| compound | theory | remark | insulator density [g/cm³] | insulator's optical permittivity |
|---|---|---|---|---|
| amorphous Si0.8B0.2O1.9 on GaN | DFT (r2SCAN) | a learned potential made the glass | 2.177 | 2.142 |
| ML tungsten disulfide–a-HfO2 interface | DFT (r2SCAN) | a learned potential made the glass; this method failed its lab check | 8.912 | 4.128 |
| gallium nitride–a-Hf0.9Zn0.1O1.38N0.35 interface | DFT (r2SCAN) | a learned potential made the glass | 9.098 | 4.719 |
| InGaAs2–a-Y0.7Hf0.3O1.65 interface | DFT (r2SCAN) | a learned potential made the glass; this method failed its lab check | 6.250 | 3.894 |
| ML tungsten disulfide–a-HfO1.22N0.52 interface | DFT (r2SCAN) | a learned potential made the glass; this method failed its lab check | 9.632 | 5.165 |
| ML molybdenum disulfide–a-Sr0.6Ta0.4O1.6 interface | DFT (r2SCAN) | a learned potential made the glass; this method failed its lab check | 5.596 | 3.178 |
| gallium arsenide–a-Si0.7Y0.3O1.85 interface | DFT (r2SCAN) | a learned potential made the glass; this method failed its lab check | 3.134 | 2.604 |
| germanium–a-Be0.5Si0.5O1.09N0.27 interface | DFT (r2SCAN) | a learned potential made the glass; this method failed its lab check | 2.366 | 2.595 |
| 4H-SiC–a-Mg0.7Hf0.3O1.11N0.12 interface | DFT (r2SCAN) | a learned potential made the glass | 5.467 | 3.466 |
| silicon–a-Hf0.7Al0.3O1.35N0.34 interface | DFT (r2SCAN) | a learned potential made the glass; this method failed its lab check | 7.747 | 4.285 |
| amorphous Al0.6Hf0.4O1.7 on GaP | DFT (r2SCAN) | a learned potential made the glass; this method failed its lab check | 5.740 | 3.253 |
| 4H-SiC–a-Si0.6Al0.4O1.8 interface | DFT (r2SCAN) | a learned potential made the glass | 2.327 | 2.228 |